Computed values

Q: What does PBEsol give for IrCo2 (I4/mcm) (remark: doubtful)?
A: The density of states within about 0.2 eV of the Fermi energy is 1.445 states/eV per atom.

Q: What does LDA give for ordered In0.2Ga0.8N (R3m, #160) (+3% biaxial (0001) strain at constant perpendicular cell length)?
A: The average electron effective mass is 0.10 m_0.

Task: estimate the PBE result for ZrTiSi2 (Cmmm).
Answer: density ρ 4.938 g/cm³, average nearest-neighbor distance 2.648 Å, length of lattice vector a 3.785 Å, cell length b 4.544 Å, cell length c 7.636 Å and average nearest-neighbor distance at the 12-coordinate Zr site 2.924 Å

Q: What does LDA give for ordered In0.5Al0.5Sb (P3m1, #156)?
A: The average electron effective mass is 0.06 m_0.